Calculated properties

Within r²SCAN, a substitutional Li impurity at the Ir site (LiIr) in hexagonal IrAl3 [P6_3/mmc, No. 194] (doped with 25% lithium) is found to have a unit-cell parameter a of 4.285 Å, a c-axis lattice parameter of 7.775 Å, an average nearest-neighbor distance at the 11-coordinate dopant site of 2.677 Å and a ΔV_atom/V_atom of 1.063 %.
As substituting for Te (next to 3 Hg and 1 Zn) in MgHg2Zn3Te6 [Cm] (8.33% As) was studied in PBEsol, where its unit-cell parameter a equals 23.06 Å, its b equals 4.341 Å, its c-axis lattice parameter equals 7.266 Å, its average nearest-neighbor distance at the 4-coordinate dopant site equals 2.527 Å and its ΔV_atom/V_atom equals -2.198 %.
Ti substituting for Sc (next to 8 Ag) in Sc5RhAg4 [P4/mmm] (1 in 20) was studied in r²SCAN, where its unit-cell parameter a equals 3.327 Å, its c-axis lattice parameter equals 17.25 Å, its average nearest-neighbor distance at the 8-coordinate dopant site equals 2.929 Å and its ΔV_atom/V_atom equals -0.602 %.
A substitutional As impurity at the Nb site (AsNb) (12-fold site) in tetragonal Nb5Se4 [I4/m, No. 87] (1 out of 15) was studied in r²SCAN, where its unit-cell parameter a equals 9.874 Å, its c-axis lattice parameter equals 3.654 Å, its average nearest-neighbor distance at the 12-coordinate dopant site equals 2.797 Å and its ΔV_atom/V_atom equals 4.484 %.
Within r²SCAN, tetragonal Mo4Cr3 [I4/mmm, No. 139] is found to have a unit-cell parameter a of 3.031 Å, a c-axis lattice parameter of 21.19 Å, a density ρ of 9.210 g/cm³, a nearest-neighbor distance averaged over all atoms of 2.594 Å and a minimum distance between any two atoms of 2.562 Å.
Within r²SCAN, a substitutional Re impurity at the Ti site (ReTi) (site 1 of 2) in tetragonal TiAl3 [I4/mmm, No. 139] (doped with 25% rhenium) is found to have a unit-cell parameter a of 3.861 Å, a c-axis lattice parameter of 32.86 Å, an average nearest-neighbor distance at the 12-coordinate dopant site of 2.729 Å and a ΔV_atom/V_atom of -1.707 %.
Within r²SCAN, orthorhombic Sr4PSe2 [Cmcm, No. 63] is found to have a unit-cell parameter a of 4.344 Å, a b of 14.37 Å and a c-axis lattice parameter of 14.69 Å.
When As2Se3 (amorphous) is measured, the density is 4.6 g/cm³. trigonal As2Se3 [P-3m1, No. 164] was studied in HSE06+D3, where its unit-cell parameter a equals 3.740 Å, its c-axis lattice parameter equals 9.596 Å, its density ρ equals 5.526 g/cm³, its nearest-neighbor distance averaged over all atoms equals 2.632 Å and its average layer-to-layer distance equals 9.596 Å.
Within r²SCAN, orthorhombic TaPt [Pmma, No. 51] is found to have a unit-cell parameter a of 4.653 Å, a b of 2.785 Å and a c-axis lattice parameter of 4.999 Å.
Within PBEsol, tetragonal MgCo3Al2 [P4/mmm, No. 123] is found to have a unit-cell parameter a of 2.856 Å, a c-axis lattice parameter of 8.738 Å, a density ρ of 5.941 g/cm³, a nearest-neighbor distance averaged over all atoms of 2.452 Å and a minimum distance between any two atoms of 2.412 Å.
As measured, Be2W (P63/mmc) has a = 4.44, c = 7.27 Å (MgZn2 type (C14)). Within r²SCAN, C14 Be2W [P63/mmc] is found to have a unit-cell parameter a of 4.441 Å and a c-axis lattice parameter of 7.304 Å.
A substitutional Cd impurity at the Zn site (CdZn) in triclinic ZnInGa3 [P1, No. 1] (1 out of 5) was studied in r²SCAN, where its unit-cell parameter a equals 4.123 Å, its b equals 4.129 Å, its c-axis lattice parameter equals 6.521 Å, its average nearest-neighbor distance at the 5-coordinate dopant site equals 2.772 Å and its ΔV_atom/V_atom equals 2.111 %.